Simulation summary

According to HSE06 with spin–orbit coupling, CB electrons in stannite CuZn2GaS4 has a max. power factor/τ (T = 300 K) of 1.8 ×10¹⁰ W/(m K² s), a max. power factor/τ (T = 600 K) of 4.9 ×10¹⁰ W/(m K² s) and a max. power factor/τ (T = 900 K) of 8.8 ×10¹⁰ W/(m K² s).

At the r2SCAN+U level, MnIn2F8 (C2/m) (at 300 K) shows a median vg of heat-carrying phonons along the direction of lowest κ of 1.6 km/s and a median τph (heat carriers, lowest-κ direction) of 3.9 ps.

According to r2SCAN+U, V2OF5 (P1) (at 300 K) has a κL of 6.6 W/m-K, a phonon thermal conductivity of the isotopically pure crystal of 6.6 W/m-K, a lattice thermal conductivity κL for 100 nm grains of 5.3 W/m-K, a lattice thermal diffusivity of 2.5 mm²/s, a constant-volume heat capacity of 2.66 MJ/(m³ K) and a heat-capacity-weighted anharmonic linewidth (% of frequency) of 2.2.

At the r2SCAN+U level, LaCrSeO6 (P-31c) (at 300 K) shows a median mean free path of heat-carrying phonons of 17 nm, a median group velocity of heat-carrying phonons of 2.7 km/s and a median τph (heat carriers) of 7.2 ps.

At the r²SCAN level, LaGaTeO6 (P-31c) (at 600 K) shows a median mean free path of heat-carrying phonons of 12 nm, a median group velocity of heat-carrying phonons of 2.9 km/s and a median τph (heat carriers) of 4.0 ps.

At the r2SCAN with spin–orbit coupling level, holes in Cu3VTe2S2 (Cmm2) (remark: The undoped crystal's own electrons and holes change the coefficient by 10 μV/K or more up to 10¹⁸ per cm³ at 600 K and up to 10¹⁹ at 900 K, and the second set's often at heavier doping and lower temperature too. Those values hang on the gap, and on giving electrons and holes the same relaxation time. r2SCAN usually makes a gap too narrow) shows a Seebeck coefficient α for a doping density of 1e+18/cm³ at 300 K of 406 uV/K, a Seebeck coefficient α for a doping density of 1e+19/cm³ at 300 K of 216 uV/K, a Seebeck coefficient α for a doping density of 1e+20/cm³ at 300 K of 82 uV/K and a Seebeck coefficient α for a doping density of 1e+21/cm³ at 300 K of 44 uV/K.

At the r²SCAN level, SrCu2S2 (Pnma) shows an electron polaron coupling constant α of 0.732, a polaronic binding energy of a conduction electron of 21 meV, a conduction-band polaron mass of 0.30 mₑ, a Fröhlich α (holes) of 1.35, a hole polaron stabilization energy of 39 meV and a m* (hole polaron) of 1.0 mₑ.

At the r2SCAN with spin–orbit coupling level, Sn2P2Se6 (P21/c) (remark: The undoped crystal's own electrons and holes change the coefficient by 10 μV/K or more up to 10¹⁸ per cm³ at 900 K, and the second set's often at heavier doping and lower temperature too. Those values hang on the gap, and on giving electrons and holes the same relaxation time. r2SCAN usually makes a gap too narrow. HSE06 gives these bands a gap of 1.67 eV) shows a σ/τ at zero doping and T = 900 K of 0.0032 ×10¹⁸ per Ω m s.

According to r²SCAN, Ge2O3(SO4) (Pmn21) has a na of 1.635, a nb of 1.561 and a refractive index for polarisation parallel to the c-axis of 1.617.

At the r²SCAN level, titanite-type CaAlTaO5 (remark: has imaginary modes) shows a most imaginary phonon frequency of -15 cm-1 and a highest phonon frequency ω_max of 949 cm-1.

At the r²SCAN level, 3R-MoS2 (R3m) shows a directionally averaged high-frequency permittivity of 11.90, an average total dielectric constant (electronic + ionic) of 11.9, a mean energy ⟨ħω⟩ of the polar phonon modes of 50 meV and an average phonon energy of 37 meV. In experiments on MoS2 (2H, P63/mmc), the electronic permittivity is 6.25 (single crystal, along c, 298 K, infrared reflectance) and the static permittivity is 6.28 (single crystal, along c, 298 K, derived from single-oscillator fit, infrared reflectance).

At the r²SCAN level, Co6GaAl5 (Cmmm) shows a mean on-site force constant Φii of Co of 191 N/m, a mean on-site force constant Φii of Ga of 182 N/m and a mean on-site force constant Φii of Al of 181 N/m.

According to r²SCAN, YScIn6 (P4/mmm) has a superconducting Tc for a Coulomb pseudopotential of 0.10 of 1.6 K and a superconducting Tc for a Coulomb pseudopotential of 0.16 of 0.47 K.

According to HSE06 with spin–orbit coupling, CaTiN2 (Pmmn) has an intrinsic a-axis thermopower at 900 K of -358 uV/K, a Sb (undoped, 900 K) of -347 uV/K and an undoped c-axis Seebeck coefficient at 900 K of 1209 uV/K.

At the r2SCAN+U and HSE06 level, PbNi(SeO3)2 (Cmc21) shows a frequency of the highest polar LO mode of 821 cm-1.

At the r2SCAN+rVV10 level, AgIn4AlSe8 (P-42m) shows a r.m.s. amplitude of thermal vibration of Ag along the c-axis at T = 298 K of 0.196 Å, a u_rms of Ag perpendicular to c at 298 K of 0.190 Å, a r.m.s. amplitude of thermal vibration of In along the c-axis at T = 298 K of 0.130 Å, a u_rms of In perpendicular to c at 298 K of 0.116 Å, a r.m.s. amplitude of thermal vibration of Al along the c-axis at T = 298 K of 0.108 Å and a u_rms of Al perpendicular to c at 298 K of 0.118 Å.